Simulation summary

## low-temperature Co3Sn2, (001) surface, terminated by Sn over 3 Co
r2SCAN results
μ_loc (topmost Co atoms): 1.70 Bohr magnetons

## NiCu [#59], (012) surface, terminated by NiCu over NiCu
r2SCAN results
μ_loc (topmost Ni atoms): 0.72 Bohr magnetons